First-principles data

crystal & symmetry & case & method & remark & result \\
\hline
amorphous In-Ga-Zn oxide (In:Ga:Zn = 5:1:6) & - & H atom (neighbours Ga at 1.58 Å (which has 3 O); nearest O at 2.69 and 2.69 Å) at an O vacancy holding one H (charge +1; as H on metal; the missing O was bonded to 2 In and 1 Ga; nearest metals Ga at 1.8 Å, In at 2.5 Å, In at 2.5 Å, Zn at 3.2 Å and In at 3.6 Å) & HSE06 on r2SCAN geometries & such values missed their lab check, which had only other elements; a learned potential made the glass & NQCC C_Q for ²H 0.072 MHz; quadrupolar asymmetry parameter η$_Q$ 0.15 \\
α-Al2O3 & R-3c & interstitial Ta, net spin 2 μB at charge +1 and 1 μB at charge 0 & HISS + one-dimensional multiphonon theory with HSE06 coupling & from an extrapolated curve; other routes probably dominate; such values missed their lab check badly, and real capture can be far faster & direct non-radiative multiphonon capture cross-section for electrons at room temperature, defect initially in charge state +1 2.3e-15 cm² \\
amorphous In-Zn oxide (In:Zn = 1:3) & - & O atom (bonded to 4 Zn; 2.73 Å from the defect) at an O vacancy with one H 3.0 Å away (charge -1; as H on metal; the missing O was bonded to 1 In and 3 Zn; the metals nearest to the vacant site are Zn at 1.4 Å, Zn at 1.5 Å, In at 2.1 Å, Zn at 2.5 Å and Zn at 3.2 Å) & HSE06 on r2SCAN geometries & such values missed their lab check; a learned potential made the glass; it may ionize in a larger cell; metals trap two of the electrons, and in HSE06 such forms are almost never as stable as charge +1 & oxygen-17 quadrupolar coupling C_Q 3.13 MHz \\
amorphous In-Zn-O with In:Zn = 1:5 & - & Zn atom (bonded to 3 O and 1 H; to 4 O without the defect; 1.67 Å from the defect) at an O vacancy holding two H (charge 0; as two H on metals; the missing O was bonded to 4 Zn; nearest metals Zn at 1.9 Å, Zn at 1.9 Å, Zn at 2.3 Å, Zn at 2.4 Å and Zn at 3.1 Å) & r²SCAN & such values missed their lab check; a learned potential made the glass & ⁶⁷Zn quadrupolar coupling constant C_Q 23.7 MHz; quadrupolar asymmetry parameter η$_Q$ 0.48 \\
gas-phase reaction MoO(NH$_2$)Cl$_3$ + NH$_3$ → MoO(NH$_2$)$_2$Cl$_2$ + HCl & - & - & CCSD(T)//ωB97X-D3(BJ) & the same calculation in ωB97M-V missed its lab check on transition metals' reaction enthalpies & enthalpy of reaction at 298 K 12.0 kJ/mol \\
ZrN & Fm-3m & in compression along [100], other stresses relaxed & RPBE & past the first instability in r2SCAN & compressive Cauchy stress at a compressive strain of 14% 146.6 GPa; compressive Cauchy stress at a compressive strain of 16% 185.8 GPa; compressive Cauchy stress at a compressive strain of 18% 229.8 GPa; compressive Cauchy stress at a compressive strain of 20% 276.4 GPa; compressive Cauchy stress at a compressive strain of 22% 308.9 GPa; compressive Cauchy stress at a compressive strain of 22.8% 313.9 GPa \\
diamond-cubic Ge & Fd-3m & C on Ge's site next to interstitial O, at the measured lattice, charge 0, Cs symmetry, local vibrational mode: the 3rd highest of 5 & r²SCAN & - & harmonic vibrational frequency 535 cm^-1; vibrational wavenumber in the harmonic approximation using a cell with 64 sites and a single k point 527 cm^-1; harmonic wavenumber ν̃ with the defect's carbon-12 atom replaced by carbon-13 516 cm^-1 \\
β-Si3N4 & P63/m & interstitial Ta, net spin 2 μB at charge +3 and 3 μB at charge +2 & DD-r2SCAN & such values missed their lab check & full width at half maximum of the emission band at 0 K for electron capture at charge +3 0.52 eV; PL FWHM (0 K, hole capture, initial charge +2) 0.52 eV \\
Al$_3$Hf & I4/mmm, no. 139 & suspended (112)-oriented film, 2.35 nm in thickness,, D0₂₂ structure, 10 atomic layers, 300 K, current along [11$\bar{1}$], by projection on atomic spheres & r²SCAN & - & layer-resolved ballistic conductance fraction (layer 1 from the top, mixed Al–Hf plane) 16.0 %; layer-resolved ballistic conductance fraction (layer 2 from the top, mixed Al–Hf plane) 8.4 %; layer-resolved ballistic conductance fraction (layer 3 from the top, mixed Al–Hf plane) 8.1 %; layer-resolved ballistic conductance fraction (layer 4 from the top, mixed Al–Hf plane) 8.6 %; layer-resolved ballistic conductance fraction (layer 5 from the top, mixed Al–Hf plane) 8.9 % \\
MoSi$_2$ (molybdenum disilicide) & I4/mmm, no. 139 & neutral Si vacancy, Si chemical potential set to that of the pure element & r2SCAN+rVV10 on rescaled r2SCAN geometries & not checked against measurements; vacancy energies converge slowly with the cell's size in this crystal & energy of formation 2.5 eV \\
ZrCl4 adsorbed on bare diamond(100), with symmetric dimers (2×1) & - & coverage 0.99 per nm², intact & r2SCAN+rVV10 & this method missed its lab check; partly dissociated, with a bond stretched by over 18% & adsorption energy (negative if bound) -1.68 eV \\
Co_2 cluster on low-cristobalite SiO$_2$(101) with 4.9 single silanol groups per square nanometre & - & before reaction with the surface & HSE06+D3(BJ)//r2SCAN+rVV10 & the same calculation in r2SCAN+rVV10 missed its lab check; may include a change of the surface itself & heaped or upright form energy, taken relative to the flat-lying form -0.14 eV \\